First-principles data

At the HSE12 level, Sn4C2AsSe [Amm2] shows a near-Fermi-level density of states (DOS, window half-width ≈ 0.4 eV) of 0.215 states/eV per atom.